Computed values

compound & system & theory & remark & result \\
\hline
InGaZnO$_{4}$ in a low-density amorphous state at 5.24 g/cm³ & Ga atom (bonded to 5 O; 3.96 Å from the defect) at an O vacancy (charge 0; the missing O was bonded to 1 In, 1 Ga and 1 Zn; nearest metals Ga at 1.5 Å, In at 1.9 Å, Zn at 3.0 Å, Zn at 3.4 Å and Zn at 3.7 Å) & HSE06 on r²SCAN geometries & such values missed their lab check; a learned potential made the glass & quadrupole coupling C_Q of ⁷¹Ga -21.7 MHz \\
a-SiO$_{2}$ with an OH site density of 4.1 sites/nm² & reaction O-H* + Ru(acac)2(CO)2 → O-Ru(acac)(CO)2* + Hacac (Ru(acac)2(CO)2 = bis(acetylacetonato)dicarbonylruthenium) at a full inhibitor layer of acetic acid (bound by AcOH + OH* → C2H3O2* + H2O; 3.4 per nm²), less one molecule per cell,, A = 1.45 nm², P = 10 Pa & transition-state theory on r²SCAN+rVV10 & not checked against measurements; one patch of a glass that a learned potential made; the slab has a lower form; with estimated vibrations & log10 of the net rate per site in s⁻¹, ignoring competing reactions (150 °C) -8.6; log10 of the net rate per site in s⁻¹, ignoring competing reactions (250 °C) -7.7; log10 of the net rate per site in s⁻¹, ignoring competing reactions (350 °C) -7.0 \\